NaF2 (space group Immm) by r²SCAN -> magnetization M 0.00 μB/atom
LaNiPd (space group P-6m2) by r²SCAN -> magnetization M 0.00 μB/atom
Mg2ScCr3Se8 (space group R-3m) by r²SCAN -> magnetization M 0.00 μB/atom
MnRu5Al4 (space group P4/mmm) by r²SCAN -> magnetization M 0.00 μB/atom
Ce10S19 (space group P4_2/n) by r²SCAN -> magnetization M 0.34 μB/atom
Ba2NiTaO6 (space group Fm-3m) by r2SCAN+U -> magnetization M 0.10 μB/atom
NiPt2Cu5 (space group Pbam) by r²SCAN -> magnetization M 0.10 μB/atom
Ca2NiPoO6 (space group P2_1/c) by r2SCAN+U -> magnetization M 0.00 μB/atom
Sc4S (space group R-3m) by r²SCAN -> magnetization M 0.00 μB/atom
Nb6VMo (space group I4/mmm) by r²SCAN -> magnetization M 0.21 μB/atom
Li3Nb2VO6 (space group C2/m) by r2SCAN+U -> magnetization M 0.00 μB/atom
La2MnCu3Ge4 (space group P-4m2) by r²SCAN -> magnetization M 0.40 μB/atom